{"compound": "MoCp(CO)2(NO) adsorbed on Mo(321)", "method": "rev-vdW-DF2", "longest C-O bond length in the adsorbate [Å]": 1.41, "d(Mo–N) in the adsorbate [Å]": 2.06, "d(N–O) in the adsorbate [Å]": 1.49}
{"compound": "O loss from RuO(MeC(NMe)2)* on Ru(10-15) giving Ru(MeC(NMe)2)* + O*", "system": "Me-amd: N,N'-dimethylacetamidinate", "method": "RPBE//rev-vdW-DF2", "remark": "this method puts whole depositions too far uphill", "ΔE_r (each adsorbed species calculated separately) [eV]": -0.66}
{"compound": "H/Si(100)-(2×1) (1 ML, one H per dimer atom)", "system": "Si atom (in C4H12NSi; bonded to 2 H and N, and to Si of the surface) of the adsorbed product of the step Si-H* + SiH2(NEt2)2 → Si-SiH2(NEt2)* + HNEt2, surface coverage 0.85 nm⁻²", "method": "r2SCAN on r2SCAN+rVV10 geometries", "remark": "the product may have lower forms", "Si Bader charge (ground state) [e]": 2.22, "QTAIM charge of Si in the presence of the core hole, including the hole's charge [e]": 1.24, "adsorbate's uptake of Bader electrons in response to core ionisation (overstates the charge transfer)": 0.91}
{"compound": "initially bare a-InGaZnO4 with 6.0 HCl adsorbed per nm²", "system": "removal of one surface atom as InCl3(g), 1.16 nm^2 surface supercell", "method": "HSE06//r2SCAN+rVV10", "remark": "not checked against measurements; a rebuilt layer, which a real surface needn't reach; an upper bound; one patch of a glass that a learned potential made", "lowest removal energy found among the sites, with any ligands supplied by the surface [eV]": 2.53}
{"compound": "AlMe2Cl adsorbed on hydroxylated monoclinic HfO2(-111), with 2.3 terminal OH and 2.3 bridging OH per nm²", "system": "associative (non-dissociative) adsorption at 0.76 nm⁻²", "method": "ωB97M-V//r2SCAN+rVV10", "remark": "not checked against measurements; counts from the monomer, though the vapour can be largely dimers", "adsorption energy E_ads (negative = exothermic) [eV]": -2.46}
{"compound": "gas-phase dissociative electron attachment e⁻ + HfH(vinyl)3 → Hf(vinyl)3⁻ + H", "method": "r2SCAN-D4//ωB97X-D3(BJ)", "remark": "not checked against measurements", "thermodynamic energy threshold E_thr at 0 K [eV]": 2.85}
{"compound": "orthorhombic IrB", "space_group": "#63", "method": "rev-vdW-DF2", "minimum B-B distance [Å]": 2.290, "closest B-Ir contact [Å]": 2.106, "minimum Ir-Ir distance [Å]": 2.811}
{"compound": "conversion of adsorbed C2H5 and adsorbed oxygen into adsorbed CH3CH and adsorbed OH on Cu(111)", "method": "harmonic transition-state theory on r2SCAN+rVV10//rev-vdW-DF2", "remark": "the same calculation in rev-vdW-DF2 missed its lab check on barriers", "log10 k_fwd (s⁻¹ per site, unit coverages) at 200 °C": 2.1, "log10 k_fwd (s⁻¹ per site, unit coverages) at 300 °C": 4.0, "log10 k_fwd (s⁻¹ per site, unit coverages) at 400 °C": 5.3, "log10 of the reverse reaction rate per site in s⁻¹ at unit coverages and 300 °C": 3.9}
{"compound": "alpha-NbO2", "system": "H dopant on an O site, at the 16f Wyckoff position with 3 Nb nearest neighbors averaging 2.04 Å, under the most favorable growth conditions for the defect, Δμ_H = -0.71 eV and Δμ_O = -3.82 eV with respect to the pure elements", "method": "r2SCAN with HSE06 band edges", "remark": "a lower state may be missing; not checked against measurements", "formation energy at the VBM for charge state +1 [eV]": 0.56, "defect formation energy with E_F halfway between the VBM and CBM [eV]": 1.31}
{"compound": "the gas-phase dissociative ionization e⁻ + ZnFCl → ZnCl + F⁺ + 2 e⁻", "method": "CCSD(T)//ωB97X-D3(BJ)", "remark": "not checked against measurements", "thermodynamic energy threshold E_thr at 0 K [eV]": 22.61}
{"compound": "gas-phase dissociative ionization e⁻ + BCl(OiPr) → BCl + OiPr⁺ (rearranged) + 2 e⁻", "method": "r2SCAN-D4//ωB97X-D3(BJ)", "remark": "not checked against measurements", "thermodynamic energy threshold E_thr at 0 K [eV]": 10.11}
{"compound": "NiSi2", "space_group": "Fm-3m", "system": "randomly placed C atoms on Si sites, 5.8 per 100 lattice sites, or 9% of the Si sites", "method": "DFT-PBEsol", "remark": "many defects may have changed form on relaxing", "density [g/cm^3]": 4.89, "volumetric strain with respect to the ideal crystal with an equal number of sites (error bar of at least 0.5 percentage points) [%]": -2.9}
{"compound": "the bcc W(110) / 7 S atoms per nm² / bcc W(110) junction", "system": "listed from the bottom up, close-packed rows parallel", "method": "PBEsol + SOC + Landauer transport", "remark": "the same calculation in r2SCAN missed its lab check on sharp joins of pure metals; an idealized interface", "specific resistance (resistance × area) [fΩ m²]": 1.72, "mean electron reflection probability [%]": 56.2, "G/A (Landauer) [×10¹⁵ S/m²]": 0.3273}
{"compound": "CH3NH* → CH3N* + H* on Si/Ti-terminated Ti5Si3(0001)", "method": "rev-vdW-DF2", "remark": "this method missed its lab check; the program warned about an electronic state", "activation energy from the adsorbed reactant [eV]": 0.36}
{"compound": "reaction Ni(dmap)2* → Ni(CH3N(CH3)CH2C(CH3)O)(dmap)* + H* on Ni/Si-terminated NiSi(111)", "system": "dmap: 1-dimethylamino-2-propoxide", "method": "RPBE//rev-vdW-DF2", "remark": "this method puts whole depositions too far uphill", "ΔE_r (each adsorbed species calculated separately) [eV]": -1.33}
{"compound": "gas-phase reaction GaCl2I → GaCl2 + I", "method": "a collision-limit estimate on ωB97M-V//PBE0-D3(BJ)", "remark": "not checked against measurements", "upper-bound log10 k(p→∞) at 200 °C, with k in s⁻¹": -13.0, "upper-bound log10 k(p→∞) at 300 °C, with k in s⁻¹": -7.8, "upper-bound log10 k(p→∞) at 400 °C, with k in s⁻¹": -4.2}
{"compound": "w-Al0.67Sc0.33N(0001) capacitor (Al(111) electrodes, shorted, V = 0)", "system": "8 cation planes thick, ordered alloy with zigzag chains of the rarer cation, fcc Al strained to fit the film, abrupt single-domain model, with 1/3 N removed and 1/3 O added for each outermost cation at its top interface, polarized toward the top interface", "method": "PBEsol with a finer k-mesh on r2SCAN+rVV10 geometries", "remark": "not checked against measurements; an electrode reconstructed; an electrode reconstructed in the reference capacitor; includes any change in the interface's reconstruction", "energy change from the stoichiometric interface (relative to N2 and O2 at 0 K, uncorrected) [eV per N replaced]": -2.46}
{"compound": "cubic Al", "space_group": "#225", "system": "(111) cleavage with V replacing Al atoms at the fracture plane, 3.63 V atoms/nm² (1 per 4 primitive surface cells), charge-neutral supercell, cleaved between atomic layers 2.30 Å apart", "method": "DFT-r2SCAN", "cohesive stress at a rigid separation of 0.25 Å [GPa]": 12.0, "cohesive stress at a rigid separation of 0.45 Å [GPa]": 15.1, "cohesive stress at a rigid separation of 0.51 Å [GPa]": 15.2, "cohesive stress at a rigid separation of 0.65 Å [GPa]": 14.6, "cohesive stress at a rigid separation of 0.9 Å [GPa]": 11.9, "cohesive stress at a rigid separation of 1.4 Å [GPa]": 6.84}
{"compound": "amorphous HfO2 on amorphous In3GaZn2O8", "system": "model's 4 O atoms bonded to three Hf and one Zn in the amorphous HfO2 in a stack", "method": "PBEsol on HSE06 geometries", "remark": "atoms' shifts narrowly missed their lab check; one small model of the interface; includes this model's interface dipole", "mean initial-state O 1s binding energy shift relative to the average in the amorphous In3GaZn2O8 interior [eV]": -0.16, "lowest initial-state O 1s BE shift with respect to the average line position inside the a-In3GaZn2O8 [eV]": -0.28, "O 1s ΔBE_max (initial state, vs. a-In3GaZn2O8 interior mean) [eV]": -0.01}
{"compound": "4H-SiC", "system": "Hf dopant on a Si site, 4H, Si(k) site, neutral charge state, defect concentration 1×10²⁰ cm⁻³, directionally averaged", "method": "PBEsol (partly with r2SCAN force constants) + T-matrix and Boltzmann transport", "remark": "the same calculation in r2SCAN missed its lab check; from a small supercell, whose images affect the defect strongly", "relative reduction in κ_ph (300 K) [%]": 70, "excess thermal resistivity at room temperature [m K/kW]": 5.5}
{"compound": "α-quartz SiO2", "space_group": "#154", "system": "B interstitial defect, most stable geometry for each charge state", "method": "DFT-HSE06", "remark": "it may have changed its form; not checked against measurements", "(+1/-1) charge transition level above the VBM at +2% biaxial strain in the (001) plane [eV]": 4.660}
{"compound": "fluorinated α-Al2O3(0001), with 15.3 F per nm²", "system": "ligand transfer F* + SiCl4 → Cl* + SiFCl3, which hands Cl to a top Al atom (originally bonded to 3 O and 3 F; already with 1 Cl in place of as many F), 1.37 nm² cell", "method": "RPBE//r2SCAN+rVV10", "remark": "not checked against measurements; a surface atom is also pulled from its site; the product has a lower form", "reaction energy ΔE = E(separated products) − E(separated reactants) [eV]": 0.79, "desorption energy of the gaseous reaction product [eV]": -0.24}
{"compound": "an adlayer of OH on N-terminated ε-TaN(10-11)", "system": "1.12 nm² cell", "method": "r2SCAN+rVV10//rev-vdW-DF2", "remark": "not checked against measurements; at best metastable in rev-vdW-DF2", "average formation energy per adsorbate at a coverage of 11.6 nm⁻², relative to gas-phase H2O and H2 [eV]": -1.59, "average formation energy per adsorbate at a coverage of 12.5 nm⁻², relative to gas-phase H2O and H2 [eV]": -1.41}
{"compound": "interstitially incorporated Mo in amorphous La2O3", "system": "charge state +3, E_F at midgap, averaged over the lowest-energy site of each cell", "method": "PBEsol on r2SCAN geometries", "remark": "not checked against measurements; a learned potential made the glass; the glass settled further in some cells; this method may prefer other sites", "incorporation energy with respect to bulk Mo [eV]": 1.09, "solution energy relative to a free Mo atom [eV]": -6.03}
{"compound": "unsupported (110) nanosheet comprising 4 cationic layers of t-ZrO2 (P42/nmc)", "system": "hkl in the 3.6 × 3.6 × 5.2 Å cell setting, 2 H2O/26 Å² adsorbed on each face", "method": "PBEsol on r2SCAN+rVV10 geometries", "remark": "not checked against measurements", "ΔE vs. bulk m-phase (P21/c) and free H2O at 0 K [meV per cation]": -42.2, "polymorph energy of the bulk from which the slab was cut, measured from the monoclinic (P21/c) bulk [meV per cation]": 78.7}
{"compound": "the aqueous cleavage of the Si-O bond of Si(OSiH3)F2-OSiH3 (a cluster model of SiO2) by H2SO4", "system": "3 further explicit waters, etchant at 1 mol/L, its parts already together, associative path", "method": "ωB97M-V/C-PCM//B3LYP-D4", "remark": "this method missed its lab check", "effective activation Gibbs energy at 25 °C (maximum rise above the lowest preceding minimum, reactants included) [kJ mol⁻¹]": 72.9, "log10 of the pseudo-first-order Eyring rate constant per bond in s⁻¹ at 25 °C and 1 mol/L preassociated etchant": 0.0}
{"compound": "gaseous Mo(NtBu)2Br", "system": "name: bromobis(tert-butylimido)molybdenum", "method": "r2SCAN-D4//ωB97X-D3(BJ)", "remark": "not checked against measurements", "vertical ionization energy [eV]": 7.55, "AIE [eV]": 7.10, "EA_v [eV]": 1.26, "adiabatic electron affinity [eV]": 1.52, "anion vertical detachment energy [eV]": 1.51}
{"compound": "electron-impact ion-pair dissociation of gas-phase [TaF5]2 into TaF5⁺ and TaF5⁻", "method": "ωB97M-V//ωB97X-D3(BJ)", "remark": "not checked against measurements", "thermodynamic energy threshold E_thr at 0 K [eV]": 13.37}
{"compound": "adsorbed cyclic CH(Si)CHCHCHCH on the Si-terminated RhSi(011) surface (MnP structure type, lattice parameters b < a < c)", "method": "r2SCAN+rVV10//rev-vdW-DF2", "remark": "the same calculation in rev-vdW-DF2 missed its lab check", "formation energy w.r.t. SiH4(g) + CH4(g) + H2(g) [eV]": 5.20}
{"compound": "gas-phase dissociation InMe(O2CH) → InMe + O2CH", "method": "r2SCAN-D4//ωB97X-D3(BJ)", "remark": "not checked against measurements", "bond dissociation energy (BDE) at 0 K [eV]": 2.94}
{"compound": "gas-phase EI fragmentation pathway C2H5Cl + e⁻ → [CH2Cl]⁺ + CH3 + 2e⁻", "system": "parent molecule: chloroethane", "method": "CCSD(T)//ωB97X-D3(BJ)", "thermodynamic energy threshold E_thr at 0 K [eV]": 12.46}
{"compound": "gaseous HfPh(OMe)3⁻", "system": "doublet, anion of: trimethoxo(phenyl)hafnium", "method": "ωB97X-D3(BJ)", "remark": "the ion is at best metastable", "min. Hirshfeld spin population of one OCH3 group": 0.03, "highest net spin population on one methoxy moiety from Hirshfeld partitioning": 0.07}